silicon (100)-(2×1) with a single hydrogen on each dimer atom, etch step (*Si)SiF3 + H2O(g) → *SiH + SiF3(OH)(g) (H2O breaking the last Si-Si back bond; once the site has reacted with 2 HF), 1.18 nm² cell; ωB97M-V//r²SCAN+rVV10 with a CCSD(T) cluster correction (remark: r2SCAN+rVV10 missed its lab check on barriers); activation barrier (from the adsorbed state): 1.72 eV; transition-state energy (relative to the separated reactants): 1.45 eV; reverse barrier (from the adsorbed products): 2.99 eV; overall barrier (largest rise from any state to a later one, desorption included): 1.72 eV
α-cristobalite SiO2(101) with 4.9 single silanols per nm², etch step (*O)2HfF2 + HCl(g) → (*O)HfClF2···*OH (HCl adding across the Hf-O back bond; once the site has reacted with 1 HF; Hf in place of the reacting Si atom; the site also has a dative bond to *OH), 1.63 nm² cell; HSE06-D3(BJ)//r²SCAN+rVV10 (remark: r2SCAN+rVV10 missed its lab check on barriers); activation barrier (from the adsorbed state): 0.20 eV; transition-state energy (relative to the separated reactants): -0.17 eV; reverse barrier: 0.38 eV; overall barrier (largest rise from any state to a later one): 0.20 eV
Si0.5Ge0.5(100), with OH on each dimer's Si and H on its Ge, on alternate sides of the row, reaction O-H* + SiMe3(NMe2) → O-SiMe3* + HNMe2 (first ligand exchange), 1.22 nm² cell; ωB97M-V//r²SCAN+rVV10 with a CCSD(T) cluster correction (remark: r2SCAN+rVV10 missed its lab check on barriers; one random arrangement of the alloy); activation barrier (from the adsorbed state): 0.44 eV; transition-state energy (relative to the separated reactants): -0.35 eV; reverse barrier (from the adsorbed products): 1.05 eV
hydroxylated monoclinic ZrO2(001) with 7.5×10¹⁴ cm⁻² bridging OH groups, reaction O-H* + AlMe2(OiPr) → O-AlMe(OiPr)* + CH4 (first ligand exchange), 1.07 nm² cell; rev-vdW-DF2//r²SCAN+rVV10 (remark: r2SCAN+rVV10 missed its lab check on barriers); activation barrier (from the adsorbed state): 0.64 eV; transition-state energy (relative to the separated reactants): -1.67 eV; reverse barrier (from the adsorbed products): 0.96 eV
amorphous Si3N4 with 4.3×10¹⁴ cm⁻² NH2 and 4.3×10¹⁴ cm⁻² NH, reaction N-H* + AlMe2(OiPr) → N-AlMe(OiPr)* + CH4 (AlMe2(OiPr) = isopropoxodimethylaluminium), 1.16 nm² cell; ωB97M-V//r²SCAN+rVV10 (remark: r2SCAN+rVV10 missed its lab check on barriers; its edge-sharing tetrahedra may be unusually reactive; one patch of a glass that a learned potential made; the slab has a lower form); activation barrier (from the adsorbed state): 1.47 eV; transition-state energy (relative to the separated reactants): -0.53 eV
amorphous Al2O3, reaction Al-O + CH3OH → Al-OCH3 + H-O of one molecule with one Al-O bond, at one 2.08 Å bond picked for a low transition state, with the attacked Al bonded to 5 O, and the leaving O to 3 Al at angles of 88° and 125° to the bond; r²SCAN+rVV10 (remark: barely checked against measurements; a learned potential made the glass; other bonds change too; probably about 0.2 eV too low, to judge by coupled cluster on molecules; the search is unsure in glasses with a metal; next to no barrier is left with zero-point energy; the attacked bond doesn't fully break; a higher saddle may lie on the way); activation barrier (from the molecule's lowest state beside the bond): 0.05 eV
(0001)-oriented GaN with an otherwise H-terminated surface and one Mg in place of the nearest top atom of the same kind that is not bound to the reacting site, reaction CH3* + H* → CH4(g) (recombinative desorption) at two neighbouring top atoms (Ga-CH3 and Ga-H), H on three top atoms in four, 1.05 nm² cell; r²SCAN+rVV10 (remark: this method missed its lab check on barriers; a higher saddle may lie on the way; a lower path may exist; other bonds change too; the surface rearranged as it relaxed); activation barrier: 2.47 eV; reverse barrier (from the adsorbed products): 2.85 eV
H12Si108 model of a-Si:H with 10% H, reaction Si-H + HF → Si-F + H2 of one molecule with one Si-H bond, at one 1.5 Å bond picked for a low product, with the attacked Si bonded to 1 H and 3 Si, and the leaving H to 1 Si; r²SCAN on r²SCAN+rVV10 geometries (remark: barely checked against measurements; a learned potential made the glass; probably about 0.2 eV too low, to judge by coupled cluster on molecules); activation barrier (from the molecule's lowest state beside the bond): 1.46 eV
bixbyite In2O3(111) with a bridging hydroxyl coverage of 3.4 OH/nm², reaction O-H* + Hf(NMe2)4 → O-Hf(NMe2)3* + HNMe2 (first ligand exchange), 1.78 nm² cell; rev-vdW-DF2//r²SCAN+rVV10 (remark: r2SCAN+rVV10 missed its lab check on barriers; a barrierless path may exist; a lower path may exist); activation barrier (from the adsorbed state): 0.16 eV; transition-state energy (relative to the separated reactants): -1.58 eV; reverse barrier (from the adsorbed products): 0.18 eV; overall barrier (largest rise from any state to a later one, desorption included): 0.33 eV
Mo (110), bare, reaction Hf(OtBu)4 → Hf(OtBu)3* + OtBu* (Hf(OtBu)4 = tetrakis(tert-butoxo)hafnium), 1.54 nm² cell; r²SCAN+rVV10 (remark: this method missed its lab check on barriers); activation barrier (from the adsorbed state): 0.44 eV; transition-state energy (relative to the separated reactants): -2.79 eV
(0001) surface of wurtzite CoO bearing 5.7 bridging OH groups per square nanometre, representing cobalt native oxide, reaction Ru(tmm)(CO)3 → C7H5O3Ru* + H* (by C-H scission, and then H2O leaves to the gas, taking the surface's OH with it; Ru(tmm)(CO)3 = tricarbonyl(trimethylenemethane)ruthenium), 1.40 nm² cell; r²SCAN+rVV10 (remark: this method missed its lab check on barriers; a lower path may exist); activation barrier (from the adsorbed state): 0.91 eV; transition-state energy (relative to the separated reactants): 0.23 eV
Si(001)-2x1:H containing one C atom in the subsurface position right below the reaction site, reaction BH3(g) + H* → BH2* + H2(g) (exchange with a surface group; the two bonds swap partners) at a surface Si atom, 2.36 nm² cell; HSE06-D3(BJ)//r²SCAN+rVV10 (remark: not checked against measurements; a barrierless path may exist; a higher saddle may lie on the way; the saddle covers only a later part of the step; the saddle may be that of another motion); activation barrier (from the start of the path): 0.49 eV; transition-state energy (relative to the separated reactants): -0.13 eV; reverse barrier (from the adsorbed products): 0.16 eV
pristine (100) surface of TiN, reaction C4H12NSi* + H2 → C4H13NSi + H* at a full inhibitor layer of bis(dimethylamino)dimethylsilane (bound by SiMe2(NMe2)2 → SiC4H12N* + C2H6N*; 1.1 per nm²), 1.78 nm² cell; optB88-vdW//r²SCAN+rVV10 (remark: r2SCAN+rVV10 missed its lab check on layers' densities and losses; its electronic state is in doubt; other bonds change too); activation barrier (from the adsorbed state): 2.25 eV; transition-state energy (relative to the separated reactants): 2.23 eV; reaction energy (from the separated reactants to the adsorbed products): 0.82 eV; desorption energy of the gaseous product: 1.23 eV
hydroxylated β-Ga2O3(010), with 5.8 terminal OH and 5.8 bridging OH per nm², reaction O-H* + Sn(tBu)(NMe2)3 → O-Sn(tBu)(NMe2)2* + HNMe2 (first ligand exchange), 1.37 nm² cell; rev-vdW-DF2//r²SCAN+rVV10 (remark: r2SCAN+rVV10 missed its lab check on barriers; other bonds change too); activation barrier (from the adsorbed state): 0.06 eV; transition-state energy (relative to the separated reactants): -1.19 eV; reverse barrier (from the adsorbed products): 0.07 eV
bare W(110) facet, reaction N2H4 → NH2* + NH2* (dissociative adsorption), 1.13 nm² cell; RPBE//r²SCAN+rVV10 (remark: r2SCAN+rVV10 missed its lab check on barriers); activation barrier (from the adsorbed state): 0.25 eV; transition-state energy (relative to the separated reactants): -0.77 eV; reverse barrier: 2.44 eV